{"formula": "a-SiO2 (4.1 OH/nm²)", "case": "etch step (*O)2SiF2 + HCl(g) + NH3(g) → (*O)SiClF2 + *OH + NH3(g) (HCl breaking the Si-O back bond, with NH3 as the proton's relay; once the site has reacted with 1 HF), fourfold-coordinated Si, initially 1.57/1.58 Å from its F neighbors and 1.60/1.61 Å from its O neighbors, 1.61 Å bond dissociates, 1.45 nm² simulation cell", "xc": "r²SCAN+rVV10", "remark": "a proton is already shared or passed in the adsorbed state; one patch of a glass that a learned potential made; one site of one small amorphous model; the surface is metastable, as it has a lower form", "zero-point contribution to the pre-reaction co-adsorption energy of the two molecules [eV]": 0.27}